Simulation summary

crystal & space group & case & theory & remark & surface formation energy [J m⁻²] & experimental value \\
\hline
wurtzite magnesia(10$\bar{1}$0) surface & - & 5.7 Å thick film & r2SCAN & doubtful: it includes the strain energy of another functional's geometry & 1.4 & MgO (Fm-3m): mean surface energy = 1.2 J/m² (298 K) \\
BaH2 & Pnma & (100) surface, 9.9 Å film & vdW-DF-cx & doubtful: it includes the strain energy of another functional's geometry & 0.6 & - \\
Cd2SeTe & P3m1 & (11-20) surface, 6.7 Å film & LDA & - & 0.3 & - \\
orthorhombic Bi$_2$Se$_3$ (bismuth(III) selenide) & Pnma, no. 62 & (100) slab, 11.6 Å thick film & LDA & - & 0.2 & - \\
rhombohedral NaLi$_6$Sc(10$\bar{1}$0) surface & R$\bar{3}$m, no. 166 & 7.2 Å thick film & PBEsol & - & 0.5 & - \\
orthorhombic SiO$_2$ (silicon dioxide) & Pna2$_1$, no. 33 & (010) slab, 7.1 Å thick film & PBEsol & doubtful: it includes the strain energy of another functional's geometry & 2.0 & SiO2 (phase not stated): mean surface energy = 0.307 J/m² (silica) \\
chalcopyrite CuGaSe2 & I-42d & (110) surface, 7.9 Å film & SevenNet-l3i5 (machine-learned potential) & - & 0.4 & - \\
orthorhombic Ti$_2$CrSi$_6$(001) surface & C222, no. 21 & 6.4 Å thick film & PET-OMat-S (machine-learned potential) & - & 1.7 & - \\